Computed values

amorphous hydrogenated silicon carbonitride (a-SiCN:H) containing 21 at.% hydrogen (Si46N32C26H28 model), reaction Si-C + HF → Si-F + H-C of one molecule with one Si-C bond, attack at Si bearing 2 N and 2 C, at one 2.03 Å bond selected for a low-energy TS, leaving C attached to 4 Si with its other bonds at 112°, 121° and 131° to this one | transition-state theory on r2SCAN+rVV10 (remark: not checked against measurements; the glass is a bond-switching model; this glass's gap and easiest reactions may be those of defects; no tunnelling or back reaction) | log10 of the rate constant in s⁻¹ from the pre-reaction complex at 400 °C 11.1 | log₁₀ of the pseudo-first-order rate constant per bond in s⁻¹, in equilibrium with gas at 1 bar and 400 °C 4.8 | log10 of the rate constant in s⁻¹ from the pre-reaction complex at 900 °C 11.7 | log₁₀ of the pseudo-first-order rate constant per bond in s⁻¹, in equilibrium with gas at 1 bar and 900 °C 5.3
hydrogenated amorphous silicon carbonitride (SiCN:H) with 39% H (modelled as Si36N22C28H54), reaction Si-H + H2 → Si-H + H2 of one molecule with one Si-H bond, at one 1.5 Å bond picked as typical, with the attacked Si bonded to 1 H, 1 N and 2 C, and the leaving H to 1 Si | transition-state theory on r2SCAN+rVV10 (remark: not checked against measurements; the glass is a bond-switching model; other bonds change too; may be several orders of magnitude too high; no tunnelling or back reaction) | log10 of the rate constant in s⁻¹ from the pre-reaction complex at 25 °C -34.9 | log₁₀ of the pseudo-first-order rate constant per bond in s⁻¹, in equilibrium with gas at 1 bar and 25 °C -36.5
outward S diffusion at Rh(111), 1.8 S nm⁻², initial state: lowest-energy site 2.15–4.3 Å deep, final state: lowest-energy site ≤ 2.15 Å deep | RPBE + harmonic transition-state theory on rescaled rev-vdW-DF2 geometries and vibrations (remark: not checked against measurements; rough, as the saddle is mainly a motion of other atoms; the saddle leads to a state with a displaced host atom) | base-10 logarithm of the rate constant in s⁻¹ at 200 °C 6.2 | base-10 logarithm of the rate constant in s⁻¹ at 300 °C 7.5 | base-10 logarithm of the rate constant in s⁻¹ at 400 °C 8.3
Zn2SiO4 (amorphous), reaction Zn-O + H2O → Zn-OH + H-O of one molecule with one Zn-O bond, a single bond of length 1.93 Å selected for low TS energy, target Zn bound to 4 O, departing O bound to 1 Si plus 2 Zn at 107° and 117° from the bond | transition-state theory on r2SCAN+rVV10 (remark: not checked against measurements; a learned potential made the glass; other bonds change too; the search is unsure in glasses with a metal; includes the molecule's move from another atom, where it may react more easily; rough, as the saddle's unstable mode wasn't resolved; the attacked bond doesn't fully break; no tunnelling or back reaction) | log10 of the rate constant in s⁻¹ from the pre-reaction complex at 400 °C 11.0 | log10 of the rate constant in s⁻¹ from the pre-reaction complex at 900 °C 11.8